Calculated properties

Nb2Mo (I4/mmm) was studied in r²SCAN, where its optical reflectivity R at 450 nm equals 61 %, its optical reflectivity R at 550 nm equals 58 %, its optical reflectivity R at 633 nm equals 60 % and its optical reflectivity R at 650 nm equals 60 %.

B13C2 (R-3m) was studied in r²SCAN, where its spectral width of the hyperbolic regime equals 0.05 eV and its average imaginary part of the interband relative permittivity (800–2500 nm) equals 8.2.